Computed values

| compound | system | method | remark | infrared intensity (per cell, field normal to the surface) [km/mol] |
|---|---|---|---|---|
| (101)-oriented alpha-cristobalite SiO2 with 4.9 Q3 Si-OH surface sites per nm² | band of the O-H stretch of OH bonded to Si (one mode per cell) at the reacting site after the step Ge-O-H* + HfCl4 → Ge-O-HfCl3* + HCl (earlier: GeCl4 binds at O-H and loses Cl as HCl, then H2O replaces the grafted group's Cl with OH, releasing HCl (three times)), cell area 1.6 nm² | GGA-PBEsol | not checked against measurements; the product may have lower forms | 0.0 |